Compound & Symmetry & Case & Functional & Remark & Result \\
\hline
gaseous TaF3Cl2 & - & name: dichlorotrifluorotantalum & G0W0@ωB97X-D3(BJ)//ωB97X-D3(BJ) & not checked against measurements & BE of occupied level 1 (levels counted from the highest, degeneracies grouped) 12.8 eV; BE of occupied level 2 (levels counted from the highest, degeneracies grouped) 12.9 eV; BE of occupied level 3 (levels counted from the highest, degeneracies grouped) 13.0 eV; BE of occupied level 4 (levels counted from the highest, degeneracies grouped) 13.4 eV; BE of occupied level 5 (levels counted from the highest, degeneracies grouped) 14.2 eV; BE of occupied level 6 (levels counted from the highest, degeneracies grouped) 14.9 eV \\
uncovered (110) face of molybdenum & - & gain peak (mostly the umbrella of CH3 bonded to N) in the infrared difference spectrum (after less before, reacting groups only, field normal to the surface, 20 cm-1 line width) of the step NMe2* → NMe* + CH3* (earlier: NMe2 is adsorbed alone), cell covering 1.1 square nanometres & r2SCAN+rVV10 & not checked against measurements; the product may have lower forms & per-cell gain in infrared absorption intensity, given as that of one equally tall line 2.7 km/mol \\
N-decorated O vacancy near the interface of amorphous Al₂O₃ on amorphous InGaZnO₄ & - & 2.5 Å into the a-InGaZnO₄ from interface 2 & TASK & one site in one model; shallow levels aren't counted; the defect moves or rebonds away from this site; includes a wider rearrangement of the stack; a more oxidized form may be more stable & equilibrium charge state for E_F = E_VBM of a-InGaZnO₄ 5 e \\
MoP & P-6m2 & indium impurity atoms dissolved, rich limits from the elemental reference phases or the onset of spontaneous vacancy formation, neglecting secondary compound phases & r²SCAN & not checked against measurements & Mo-rich equilibrium activation enthalpy of interstitial diffusion, with its most stable site as the zero of energy 7.83 eV; P-rich equilibrium activation enthalpy of interstitial diffusion, with its most stable site as the zero of energy 7.28 eV \\
lone Ti atom on unsupported monolayer 1H-MoS₂ with one S vacancy on the upper face, under 4% in-plane biaxial tension & - & - & r2SCAN+rVV10 & this method missed its lab check & depth of the deepest binding site below the free-atom energy (positive if bound) 5.43 eV; energy at the top of the pass-through barrier, relative to the atom far from the sheet -2.68 eV; adsorption energy at the most stable site relative to bulk Ti, negative if more stable than the bulk -0.55 eV; energy change on moving one Ti atom from the bulk to the transition state for crossing the sheet 2.19 eV; energy of the lowest-energy site referenced to the adatom on the pristine sheet -2.48 eV; transition-state energy of through-layer migration, adatom on the pristine layer as reference 0.26 eV \\
F_ad on the (100) face of Rh & - & 6 F* per cell, areal density 10.4 nm⁻², weakest-binding F at its minimum-energy site, other F* staying adsorbed & rev-vdW-DF2 & - & largest shift in a host atom's position caused by all fluorine atoms in the cell 0.09 Å; E_strain of the host lattice (whole cell, due to all F atoms) 0.28 eV \\
adsorbate-free rutile GeO₂(110) & - & etch step *Ge + *OH + HCl(g) → *Ge-Cl + H2O(g) (HCl turning OH into H2O; once the site has reacted with 1 HCl), computational cell spanning 1.07 nm² in the surface plane & r2SCAN+rVV10 & sensitive to the slab's thickness & Ge-Cl distance at the transition state (a bond that the reaction forms) 2.47 Å; O-H distance at the transition state (a bond that the reaction forms) 1.33 Å; scissile Cl–H bond length in the transition structure 1.49 Å; transition-state O-Ge bond length, shorter of the two bonds broken 2.05 Å; O···Ge distance in the TS, longer of the two bonds that break 2.06 Å; lower bound on the magnitude of the TS imaginary frequency 431 cm-1 \\
ferroelectric Pca2_1 Hf₀.₅Zr₀.₅O₂(001) film sandwiched between W(110) electrodes under short-circuit conditions & - & 8 cation planes thick, ordered alloy, bcc W strained to fit the film, abrupt single-domain model, polarization counted from cubic fluorite, with Ta in place of the metal of the electrode's first plane at its top interface, at the top electrode & LDA on r2SCAN+rVV10 geometries & the same calculation in r2SCAN+rVV10 missed its lab check; includes any change in the interface's bonding & change in electron Schottky barrier height on polarization reversal (P away from minus toward the electrode) -0.04 eV \\
3C-SiC (F-43m) with Ti on 6.25% of the C sites (3.0×10²¹ cm⁻³) & - & periodic array of neutral dopants, at the undoped r2SCAN lattice, site symmetry 3m, no spin-orbit coupling & LAK on r2SCAN geometries & not checked against measurements; the valence band edge is ill-defined & centre of the Ti d level in the conduction band measured from the top of the valence band 3.92 eV; lower edge of the resonant Ti d level in the CB with respect to the VBM 2.64 eV; highest energy of the Ti d manifold in the CB relative to the VB edge 6.65 eV; occupancy of the Ti d level in the conduction band 0.0 %; weight on the Ti site of the Ti d level in the CB 42 % \\
complex of one oxygen vacancy and 2 hydrogen atoms near the interface of Al₂O₃ on the cation-terminated In₀.₅Ga₀.₅As(001) surface & - & 0.1 Å below interface 1 on the In₀.₅Ga₀.₅As side, top Al₂O₃/cation-terminated In₀.₅Ga₀.₅As(001) interface & TASK & one site in one model; the same calculation in HSE06 missed its lab check & (+2/0) charge transition level above the VBM of In₀.₅Ga₀.₅As 0.21 eV \\
NiSi & Pnma & random distribution of Cu on the Ni sublattice, Ni-site fraction 12%, overall site fraction 6.2/100 & PBEsol & - & minimum Cu–Cu nearest-neighbor distance 2.59 Å; smallest separation between any copper atom and its nearest nickel neighbour 2.59 Å; smallest separation between any copper atom and its nearest silicon neighbour 2.29 Å; minimum Ni–Ni nearest-neighbor distance 2.61 Å; smallest separation between any nickel atom and its nearest silicon neighbour 2.23 Å; minimum Si–Si nearest-neighbor distance 2.57 Å \\
previously adsorbate-free (10-10) face of GaN loaded with 3.0 HBr per square nanometer & - & simulation cell with a 0.99 nm² cross-section parallel to the surface & r2SCAN+rVV10 & - & vacuum level shift relative to the unmodified surface, referenced to the electrostatic potential deep in the slab 0.99 eV \\
gaseous Nb(OEt)5 & - & name: pentaethoxoniobium & binary-encounter-Bethe (BEB) theory on G0W0 levels//ωB97X-D3(BJ) & not checked against measurements & total ionization cross section at an incident electron energy of 70 eV 44.1 Å²; total ionization cross section at an incident electron energy of 100 eV 43.5 Å²; total ionization cross section at an incident electron energy of 200 eV 35.2 Å²; total ionization cross section at an incident electron energy of 500 eV 21.0 Å²; total ionization cross section at an incident electron energy of 1000 eV 12.8 Å² \\
GeSe₂ in the amorphous state & - & reaction Ge-Se + HF → Ge-F + H-Se of one molecule with one Ge-Se bond, one site picked for a low TS, d(Ge–Se) = 2.44 Å, CN(attacked Ge) = 2 Se, CN(leaving Se) = 2 Ge, θ(Ge–Se–Ge) = 94°, pre-reactive complex & r2SCAN+rVV10 & a learned potential made the glass & Bader atomic charge Q of the attacked germanium centre 0.71 e; q_Bader(leaving Se) -0.57 e; QTAIM charge of the molecule's F atom -0.80 e; Bader effective charge of the H atom that undergoes transfer 0.70 e \\
reaction [Hf(H₃SiO₄)(OH)(H₂O)₅]²⁺ + H₄SiO₄ ⇌ [Hf(H₃SiO₄)₂(H₂O)₆]²⁺ in aqueous solution & - & ligand, in any protonation state: silicate & LC-ωPBE-D3(BJ)/SMD//B3LYP-D4 with no outer waters & not checked against measurements, and ωB97M-V/SMD's mean absolute error on binding constants is 9.3 log units & log K value for the reaction at 25 °C 0.6 \\
SiO₂/Si(001) & - & Si dangling bond (backed by three Si, a model of the Pb1 centre) near the interface, 0.6 Å into the Si from interface 2, total charge 0, reaction: Si-H + H2S → Si-SH + H2 & HISS & one path at one site in one model; the reactants have a lower arrangement; not checked against measurements & initial-state energy relative to the isolated neutral passivated site and gas-phase H₂S 1.10 eV \\
β-phase Ga₂O₃(010) surface after hydroxylation, with areal densities of 5.8 nm⁻² for terminal OH and 5.8 nm⁻² for bridging OH & - & reaction O-H* + Ga(NEt2)3 → O-Ga(NEt2)2* + HNEt2 (first ligand exchange), cell cross-section 1.37 nm² parallel to the surface & HSE06-D3(BJ)//r2SCAN+rVV10 & not checked against measurements & adsorption energy before reaction (negative if bound) -1.79 eV; ΔE_rxn from the separated reactants to the separated products, at the most favourable site found -1.89 eV; reaction energy from separated reactants to adsorbed products, before desorption -1.64 eV \\
RuAl & Pm-3m & Nb atom occupying a Ru lattice site (Nb_{Ru}) & r²SCAN & not checked against measurements & defect formation energy of dissolved Nb, chemical potentials fixed by bulk Nb and bulk Ru 0.57 eV \\
cubic Y2O3 & Ia-3 & Al on Y's site, charge -1, spin 1/2, on the Y site with 6 O at a mean 2.28 Å, about C1 symmetry, nucleus: Al with 4 O at 1.85 to 1.89 Å, part of the defect, 3.64 Å from the atom with the most spin & HSE06 & - & quadrupole coupling constant C_Q(²⁷Al) -4.61 MHz; quadrupole asymmetry parameter 0.43; spin density integrated over the atom's Voronoi cell 0.004 electrons; net s-electron spin within the atom's projector augmented-wave sphere 0.002 electrons; net p-electron spin within the atom's projector augmented-wave sphere 0.001 electrons \\
2H-phase MoS₂ (P63/mmc) with 2.08% Sb-for-S substitution (dopant concentration 7.7×10²⁰ cm⁻³) & - & bulk layered structure, periodically repeated neutral impurities, r2SCAN+rVV10 lattice of the pure host, spin-orbit coupling not included & LAK on r2SCAN+rVV10 geometries & not checked against measurements & conduction valley energy at K relative to the CB edge, undoped host 0.039 eV; shift on doping of the K conduction valley relative to the conduction band minimum 0.055 eV \\
ferroelectric Pca2_1 Hf₀.₅Zr₀.₅O₂(001) film sandwiched between Mo(110) electrodes under short-circuit conditions & - & 8 cation planes thick, ordered alloy, bcc Mo strained to fit the film, abrupt single-domain model, polarization counted from cubic fluorite, with Sr in place of all the outermost cations and 1 O removed for each outermost cation at its top interface, polarized away from the top interface & LDA on r2SCAN+rVV10 geometries & not checked against measurements & out-of-plane electric field E_film (negative if opposed to the polarization P) -3.7 MV/cm \\
zinc-blende SiC (3C, F-43m) with 6.25% Pb substitution on the Si sublattice (3.0×10²¹ dopants/cm³) & - & periodically repeated neutral dopants, lattice constants fixed at the undoped r2SCAN values, no SOC & HSE06 on r2SCAN geometries & not checked against measurements & ΔE_V on doping (host-core aligned) 0.051 eV; unfolded weight at the valence band edge E_v 81 %; atom-projected weight of Pb at the valence band edge E_V 6.6 %; CBM energy of the doped crystal relative to the pristine CBM, after alignment at the host cores 0.099 eV; remaining spectral weight at the bottom of the conduction band 93 %; CBM weight on Pb 6.2 % \\
second transition state in the aqueous cleavage of the Ge-Ge bond of GeH(OH)2-GeH3 (a cluster model of germanium) by water (helped by H3PO4) & - & 3 further explicit waters, etchant at 1 mol/L, direct path with no adduct; at this point: 2 H transfers & ωB97M-V/SMD//B3LYP-D4 & - & intrinsic atomic orbital partial charge on the central germanium atom 1.52 e; q_IAO(leaving Ge) -0.26 e \\
H/Cu(111) at a coverage of 18.2 atoms/nm² & - & recoil ejection of Cu from the surface, 0 K, 0.66 nm² cell, Cu kicked outward along the normal, 9 Cu-Cu and 3 Cu-H bonds to the surface, 0.85 Å below the topmost atom & r²SCAN & - & mean length of its Cu–Cu bonds with the surface prior to the kick 2.54 Å; mean length of its Cu-H bonds to the surface before the kick 1.69 Å; Bader effective charge of the struck copper atom before momentum transfer 0.25 e; average QTAIM charge of the Cu atoms directly bonded to it before the impulse 0.16 e; average QTAIM charge of the H atoms directly bonded to it before the impulse -0.23 e \\